DFT results

DFT-PBEsol run on RhRb3Cl5F [Cm] (remark: doubtful: the cell and its end members may not have kept one structure) finished: enthalpy of mixing ΔH_mix from the P-3m1 end members Rb3RhCl6 and Rb3RhF6 = 5.881 meV/atom
DFT-PBEsol run on RhRb3Cl2F4 [C2/m] (remark: doubtful: the cell and its end members may not have kept one structure) finished: enthalpy of mixing ΔH_mix from the P-3m1 end members Rb3RhCl6 and Rb3RhF6 = 6.051 meV/atom